DFT results

rSCAN gives a neutral Au interstitial in AcAuAsH (P3m1) (32-atom cell, from the pure elements) (remark: doubtful: it includes the strain energy of another functional's geometry) a ΔE<sub>f</sub> of 2.33 eV.